With r²SCAN, we obtain for AgAl$_{3}$As$_{2}$Se$_{2}$ (space group No. 115) an E(VB) − E(VB−1) of 0.00 eV. Calculations on LiCuF$_{6}$ (space group No. 15) with r²SCAN yield an E(VB) − E(VB−1) of 0.00 eV. With r²SCAN, we obtain for wurtz-stannite AgCd$_{2}$GaS$_{4}$ an E(VB) − E(VB−1) of 0.02 eV. With r²SCAN, we obtain for Tl$_{2}$BiNpO$_{6}$ (space group No. 225) an E(VB) − E(VB−1) of 0.69 eV. With r2SCAN+rVV10, we obtain for Fr$_{2}$RbAsI$_{6}$ (space group No. 225) an E(VB) − E(VB−1) of 0.00 eV. Calculations on YMgNpO$_{6}$ (space group No. 163) with r²SCAN yield an E(VB) − E(VB−1) of 0.18 eV. Calculations on ordered Rb$_{0.2}$K$_{0.8}$Br (space group No. 71) with r2SCAN+rVV10 yield an E(VB) − E(VB−1) of 0.00 eV. Calculations on Cu$_{2}$MgSiSe$_{2}$S$_{2}$ (space group No. 5) with r²SCAN yield an E(VB) − E(VB−1) of 0.00 eV. With r²SCAN, we obtain for Y2TiS5 (space group Pnma) an E(VB) − E(VB−1) of 0.29 eV. With r²SCAN, we obtain for monoclinic NbO(PO4) (space group P21/c) an E(VB) − E(VB−1) of 0.00 eV. With r2SCAN+rVV10, we obtain for C6H8O6U (space group P-1) an E(VB) − E(VB−1) of 0.00 eV. With r²SCAN, we obtain for Cs$_{2}$CeTe$_{3}$O$_{12}$ (space group No. 166) an E(VB) − E(VB−1) of 0.00 eV. Calculations on BSF (space group No. 38) with r2SCAN+rVV10 yield an E(VB) − E(VB−1) of 1.64 eV. Calculations on K$_{3}$AsO$_{3}$Se (space group No. 11) with r²SCAN yield an E(VB) − E(VB−1) of 0.00 eV. Calculations on CsP3O8 (space group P-3) with r²SCAN yield an E(VB) − E(VB−1) of 0.00 eV. With r2SCAN+rVV10, we obtain for ordered Rb$_{0.4}$Na$_{0.6}$Br (space group No. 12) an E(VB) − E(VB−1) of 0.09 eV. With r²SCAN, we obtain for CaYIO$_{6}$ (space group No. 163) an E(VB) − E(VB−1) of 0.00 eV. With r²SCAN, we obtain for SrGeV2O8 (space group P-3) an E(VB) − E(VB−1) of 0.00 eV. With r²SCAN, we obtain for Tl2PbMgO6 (space group R3) an E(VB) − E(VB−1) of 0.00 eV. With r²SCAN, we obtain for zinc germanium nitride (space group No. 122) an E(VB) − E(VB−1) of 0.09 eV. With r²SCAN, we obtain for K$_{2}$Ac$_{2}$Hf$_{3}$O$_{10}$ (space group No. 139) an E(VB) − E(VB−1) of 0.00 eV. With r²SCAN, we obtain for RbCaAsO$_{4}$ (space group No. 63) an E(VB) − E(VB−1) of 0.07 eV. With r²SCAN, we obtain for Cs2Li2GeO4 (space group P-1) an E(VB) − E(VB−1) of 0.01 eV. With r²SCAN, we obtain for InHfF5 (space group P21/c) an E(VB) − E(VB−1) of 0.00 eV. Calculations on CsAgPmCl5 (space group C2/c) with r2SCAN+rVV10 yield an E(VB) − E(VB−1) of 0.10 eV. With r2SCAN+rVV10, we obtain for BaCd$_{3}$Br$_{8}$ (space group No. 166) an E(VB) − E(VB−1) of 0.00 eV. Calculations on C$_{12}$H$_{17}$N$_{3}$O$_{3}$ (space group No. 2) with r2SCAN+rVV10 yield an E(VB) − E(VB−1) of 0.00 eV. With r²SCAN, we obtain for Zr$_{2}$Ni$_{2}$GaBi (space group No. 122) an E(VB) − E(VB−1) of 0.00 eV. With r2SCAN+rVV10, we obtain for Ra2H2Po (space group I4/mmm) an E(VB) − E(VB−1) of 0.00 eV. Calculations on KGaPH (space group No. 156) with r²SCAN yield an E(VB) − E(VB−1) of 0.00 eV. Calculations on Sb$_{3}$AsS$_{6}$ (space group No. 11) with r2SCAN+rVV10 yield an E(VB) − E(VB−1) of 0.17 eV. Calculations on C$_{11}$H$_{13}$NO$_{2}$ (space group No. 5) with r2SCAN+rVV10 yield an E(VB) − E(VB−1) of 0.14 eV.